DFT results

At the r2SCAN+rVV10 level, Ga₃InSe₄ (space group #156) shows a volume of 25.7 Å³/atom. At the PBEsol level, Mn2TeSe (space group R-3m) (+3% shear strain between [11-20] and [0001]) shows a magnetic moment of 0.00 μB/atom.